First-principles data

Task: estimate the r2SCAN+rVV10 result for K3TbY2S6 (C2/m) (remark: 4f levels left out).
Answer: theoretical E_gap 2.65 eV

Task: estimate the r²SCAN result for As3SbSc8Te4 (R-3m).
Answer: reflectance at 450 nm 33 %, reflectance at 550 nm 34 %, reflectance at 633 nm 33 % and reflectance at 650 nm 33 %

Q: What does r2SCAN+U give for NiO10U3 (P-1)?
A: The electron density-of-states effective mass is 23 m_0, the 300 K effective density of conduction-band states N_C is 2.7e+21 cm^-3, the energy distance to the next-lowest conduction band with the same spin orientation is 0.03 eV, the hole effective mass m_h* is 7.4 m_0, the m_h* (DOS) is 11 m_0 and the 300 K effective density of valence-band states N_V is 9.4e+20 cm^-3.

Q: What does r²SCAN give for FeNiSiV (F-43m)?
A: The reflectance at 450 nm is 53 %, the reflectance at 550 nm is 51 %, the reflectance at 633 nm is 48 % and the reflectance at 650 nm is 49 %.

Task: estimate the r2SCAN+U shifted to the HSE06 gap result for MnPtO4 (I41md).
Answer: real part of the refractive index at 589 nm with the electric field perpendicular to c 3.07 and refractive index n_c at 589 nm 3.26

Q: What does r²SCAN give for AlSb2Sc6 (P-62m)?
A: The bulk resistivity times mean free path along the axis where the product is largest is 50.7 ×10⁻¹⁶ Ω m² and the spin polarisation of the current is -24 %.

Task: estimate the r²SCAN result for MnNiPd3 (Cmcm).
Answer: average net Bader charge per Mn atom 0.91 e, average net Bader charge per Ni atom 0.16 e and average net Bader charge per Pd atom -0.36 e

Q: What does r²SCAN give for Ni5Pt7 (C2/m)?
A: The PDOS(E_F) of nickel 3d orbitals per eV per atom of Ni is 1.11 and the PDOS(E_F) of platinum 5d orbitals per eV per atom of Pt is 0.65.